DFT results

crystal & symmetry & system & theory & remark & result \\
\hline
La8P4Se2S & C2/m & - & SCAN+rVV10 & - & electronic DOS in a window of about ±0.4 eV centered on the Fermi energy 0.534 states/eV per atom \\
LaCeCu$_2$Si$_2$ & No. 187 & - & GGA-PBEsol & doubtful & electronic DOS in a window of about ±0.4 eV centered on the Fermi energy 1.844 states/eV per atom \\
Fe$_4$CoNi$_3$B$_4$ & No. 38 & - & GGA-PBEsol & - & electronic DOS in a window of about ±0.4 eV centered on the Fermi energy 0.776 states/eV per atom; spin polarisation in the vicinity of the Fermi level -21.13 %; largest local magnetic moment (spin contribution) 1.786 Bohr magnetons \\
Mn$_5$Co$_6$Ge & No. 71 & uniaxially strained by +1% along [001] & GGA-PBEsol & - & electronic DOS in a window of about ±0.4 eV centered on the Fermi energy 0.661 states/eV per atom; spin polarisation in the vicinity of the Fermi level 77.54 %; largest local magnetic moment (spin contribution) 2.799 Bohr magnetons; total energy per atom referenced to zero strain 1.094 meV/atom; σ (uniaxial, tension positive) 3.085 GPa \\
Ba$_3$Sr$_2$CaPd$_3$Ag$_3$ & No. 5 & - & TM & - & electronic DOS in a window of about ±0.4 eV centered on the Fermi energy 0.530 states/eV per atom \\
CoFeBi2O8 & Cmmm & at 3 GPa & LDA+U & - & electronic DOS in a window of about ±0.4 eV centered on the Fermi energy 0.218 states/eV per atom; spin polarisation in the vicinity of the Fermi level 26.69 %; largest local magnetic moment (spin contribution) 3.950 Bohr magnetons \\
Ba4Zn6TlSiSn8 & I-42m & - & r2SCAN meta-GGA & doubtful & electronic DOS in a window of about ±0.4 eV centered on the Fermi energy 0.246 states/eV per atom \\
ZrPtGe & Pnma & - & LAK & - & electronic DOS in a window of about ±0.4 eV centered on the Fermi energy 0.229 states/eV per atom \\
anticotunnite dimagnesium germanide & - & biaxially strained by -0.8% in the (001) plane & TASK & - & electronic DOS in a window of about ±0.4 eV centered on the Fermi energy 0.063 states/eV per atom \\
BaFeMnP$_2$ & No. 119 & - & HSE06 hybrid DFT & - & electronic DOS in a window of about ±0.4 eV centered on the Fermi energy 0.088 states/eV per atom; spin polarisation in the vicinity of the Fermi level -8.76 %; largest local magnetic moment (spin contribution) 4.134 Bohr magnetons \\
NiZnAs & Pmn21 & - & r2SCAN meta-GGA & - & electronic DOS in a window of about ±0.4 eV centered on the Fermi energy 0.402 states/eV per atom; energy relative to the F-43m phase 73.90 meV/atom \\
SrWO3 & Pm-3m & - & r2SCAN-L & - & electronic DOS in a window of about ±0.4 eV centered on the Fermi energy 0.360 states/eV per atom \\